First-principles data

1. otherwise clean Si0.5Ge0.5(001)-2×1, strained to the lattice of Si (−2.0%), reaction GaCH3* → Ga* + CH3* (decomposition of an adsorbed fragment; the group's CH3 moves to a surface Ge atom that is bonded to its site) bridging neighbouring atoms of two dimers in one row (Si and Si), 2.36 nm² cell: HSE06-D3(BJ)//r²SCAN+rVV10 (remark: not checked against measurements; one random arrangement of the alloy; the reference surface relaxed to a lower form) ΔE_rxn -0.51 eV
2. the reaction Ru(acac)3* → Ru(CH3C(O)CHC(CH2)O)(acac)2* + H* on Ru(0001) precovered with 3.1 C2H5 per nm², 1.59 nm² cell, acac: acetylacetonate: RPBE//rev-vdW-DF2 (remark: the reactant is unbound in this method, so this means little) activation barrier relative to the adsorbed reactant 0.63 eV
3. InGaZnO4 in a low-density amorphous state at 5.53 g/cm³, Ga atom (neighbours O at 1.83, 1.84 and 1.86 Å; H at 1.66 Å; nearest metal In at 3.02 Å; 1.66 Å from the defect) at an O vacancy holding one H (charge 0; as H on metal; the missing O was bonded to 2 In, 1 Ga and 1 Zn; nearest metals Ga at 1.8 Å, In at 2.0 Å, In at 2.5 Å, Zn at 2.6 Å and In at 3.2 Å): HSE06 on r²SCAN geometries (remark: not checked against measurements; a learned potential made the glass; this method's Ga and In couplings were 30 to 70% too small in two measured radicals; the isotropic part lacks core polarization; this form is never the stable one in HSE06) ⁶⁹Ga Fermi-contact hyperfine constant 203 MHz, principal hyperfine parameter A_ii(⁶⁹Ga), smallest by absolute value 189 MHz, principal ⁶⁹Ga HFCC (middle in magnitude) 189 MHz, largest-magnitude principal component of the gallium-69 hyperfine interaction 231 MHz
4. amorphous In2O3, O atom (neighbours In at 2.07 Å (which has 5 O), In at 2.12 Å (6 O), In at 2.15 Å (6 O); 2.21 Å from the defect) at an O vacancy (charge +2; the missing O was bonded to 3 In; nearest metals In at 2.0 Å, In at 2.1 Å, In at 2.2 Å, In at 3.4 Å and In at 3.6 Å): LAK on r²SCAN geometries (remark: such values missed their lab check; a learned potential made the glass) C_Q (e²qQ/h) of ¹⁷O 4.73 MHz, asymmetry parameter of the nuclear quadrupole interaction 0.50
5. Ni2Al3 in P-3m1, freestanding (11-20) thin film (t = 1.4 nm), 7-layer slab at 300 K, current in the [1-100] direction: r²SCAN (remark: not checked against measurements) ballistic conductance per unit width at E − E_F = -0.2 eV 10.6 G₀/nm, ballistic conductance per unit width at E − E_F = -0.1 eV 10.3 G₀/nm, ballistic conductance per unit width at E − E_F = +0.1 eV 10.1 G₀/nm, ballistic conductance per unit width at E − E_F = +0.2 eV 10.3 G₀/nm
6. a-SiO2 (1 OH per 6 Si, Si36O75H6 supercell), reaction Si-O + HBr → Si-Br + H-O of one molecule with one Si-O bond, product of attack on a representative 1.61 Å Si–O bond, attacked Si initially coordinated by 4 O, leaving O by 2 Si at 170° to that bond: r²SCAN+rVV10 (remark: the glass is a bond-switching model; the attacked bond doesn't fully break) Si–O distance for the scissile bond (attacked to departing atom) 2.02 Å, interatomic distance from the attacked Si center to the Br of the reacting molecule 2.31 Å, separation between the incoming molecule's Br and the transferred H 3.74 Å, O(leaving)–H(transferred) distance 1.00 Å
7. wurtzite AlN, lithium incorporated on the aluminum sublattice (Li_Al), charge 0, spin 1, about Cs symmetry, nucleus: Al with 4 N at 1.87 to 1.89 Å, 1.89 Å from the atom with the most spin: PBEsol on HSE06 geometries (remark: the isotropic part lacks core polarization) a_iso(²⁷Al) -8.89 MHz, ²⁷Al dipolar hyperfine coupling b (A_∥ = a_iso + 2b) 0.46 MHz
8. (101) surface of α-cristobalite SiO2 with a single-silanol density of 4.9 nm⁻², Ga atom (in C4H10GaO3; bonded to 2 C, and to O of the surface) of the adsorbed product of the step O-GaEt2* + O3 → O-GaEt(CH2CH2-OOOH)* (earlier: GaEt3 binds at O-H and loses Et as C2H6), adsorption density 0.61 nm⁻²: PBEsol ΔSCF on r²SCAN+rVV10 geometries (remark: its lab check passed, but had no case like this; its calibration, in a metal, may not carry over; the product may have lower forms) Ga 2p3/2 core-level binding energy (CLBE, from the surface's pre-adsorption vacuum level, aligned to one measured peak) 1122.71 eV